{"compound": "free-standing (001) slab of antipolar orthorhombic (Pbca) HfO2 with 2 cation layers", "system": "indexed on a 10.0 × 5.2 × 5.0 Å cell, bare", "method": "LDA on r²SCAN+rVV10 geometries", "remark": "not checked against measurements; the film left that phase as it relaxed, and what it became depends on the search", "surface excess energy per unit area relative to the parent crystal, averaged over both sides [J/m²]": 1.688, "energy measured from that of the bulk P21/c monoclinic structure [meV per cation]": 1399.7, "unsigned vacuum potential jump ΔV_vac between opposite faces [eV]": 0.00}
{"compound": "chlorine-passivated (2×1) reconstruction of the germanium (001) surface, outside the reaction site", "system": "reaction SiHCl3(g) → SiHCl2* + Cl* (dissociative adsorption) at the two atoms of one dimer (bare Ge and bare Ge), 2.56 nm² cell", "method": "rev-vdW-DF2//r²SCAN+rVV10", "remark": "not checked against measurements", "ΔE_ads before reaction (negative if bound) [eV]": -0.62, "energy change on going from the separated reactants to the product [eV]": -0.96}
{"compound": "AlN(0001) with 0.75 ML NH2 + 0.25 ML NH3 on the surface Al atoms", "system": "reaction N-H* + Hf(MeCp)2Me(OMe) → N-Hf(MeCp)2Me* + MeOH (with that N pulled off the surface, so that the unit has no bond to the surface; Hf(MeCp)2Me(OMe) = methoxo(methyl)bis(methylcyclopentadienyl)hafnium), 1.00 nm² cell", "method": "rev-vdW-DF2//r²SCAN+rVV10", "remark": "not checked against measurements; a product has no bond to the surface, and might desorb; the polar slab has an unscreened field", "energy of the adsorbed products relative to the separated reactants [eV]": 1.16, "reaction energy from the separated reactants to the separated products [eV]": 1.64, "desorption energy of the gaseous by-product [eV]": 0.48}
{"compound": "the reaction Al(CH3)F2* → Al(CH3)F* + F* on W(110)", "method": "harmonic transition-state theory on rev-vdW-DF2", "remark": "this method missed its lab check on barriers", "log10(kf/s⁻¹) at 200 °C": 6.6, "log10(kf/s⁻¹) at 300 °C": 7.7, "log10(kf/s⁻¹) at 400 °C": 8.5, "log10 of the reverse reaction rate per site in s⁻¹ at unit coverages and 300 °C": 11.3, "log10 γ at 300 °C, γ = reaction probability per gas-surface collision": 0.0}
{"compound": "gaseous AlCpH2⁺", "system": "doublet, cation of: (cyclopentadienyl)dihydridoaluminium", "method": "ωB97X-D3(BJ)", "net atomic charge of aluminum in the Hirshfeld scheme [e]": 0.54, "Hirshfeld (stockholder) charge of coordinated cyclopentadienyl [e]": 0.63, "Hirshfeld net atomic charge of each hydrogen atom bonded only to the central aluminum atom [e]": -0.09, "Al Hirshfeld spin population": 0.05, "total Hirshfeld spin population of the C5H5 fragment": 0.77, "Hirshfeld spin on each terminal H bound directly to the central Al": 0.09}
{"compound": "α-quartz SiO2", "space_group": "P3221", "system": "interstitial C, charge -1, spin 1/2, about C1 symmetry, nucleus: O with 1 C at 1.33 Å and 1 Si at 1.84 Å, part of the defect, 1.33 Å from the atom with the most spin", "method": "r²SCAN on HSE06 geometries", "remark": "in a test radical the isotropic part was over 25% off the all-electron value", "isotropic hyperfine interaction with the oxygen-17 nucleus [MHz]": -49.4, "¹⁷O axial hyperfine parameter b with A∥ = a + 2b [MHz]": -36.0}
{"compound": "a-InGaZnO4 (cooling rate 3 K/ps)", "system": "In atom (bonded to 4 O; to 5 O without the defect; 2.21 Å from the defect) at an O vacancy (charge +2; the missing O was bonded to 1 In, 1 Ga and 2 Zn; nearest metals Zn at 2.1 Å, In at 2.2 Å, Zn at 2.3 Å, Ga at 2.6 Å and Ga at 3.6 Å)", "method": "DFT-r2SCAN", "remark": "not checked against measurements; a learned potential made the glass; includes a lasting rearrangement of the glass; without the cell's charged background, about 0.2 eV higher per unit of positive charge; with the core hole its sign may differ", "initial-state In 1s core-level binding energy shift relative to the In average in the defect-free film [eV]": 0.78, "initial-state In 1s core-level binding energy shift relative to the same atom in the defect-free structure [eV]": 0.64}
{"compound": "the gas-phase dissociation Zn(nBu)⁺ → Zn + nBu⁺ (rearranged)", "method": "ωB97M-V//ωB97X-D3(BJ)", "remark": "not checked against measurements", "dissociation energy D_0 [eV]": 0.64}